Simulation summary

r²SCAN run on intermetallic AcPd2 (I4/mmm) finished: formation energy from the elements = -0.82 eV atom⁻¹
r²SCAN run on ZrOSe (P4/nmm) finished: formation energy from the elements = -2.60 eV atom⁻¹
r²SCAN run on Cs3YAs2O7 (P3m1) finished: formation energy from the elements = -2.19 eV atom⁻¹
r²SCAN run on Zr2ON2 (Iba2) finished: formation energy from the elements = -2.41 eV atom⁻¹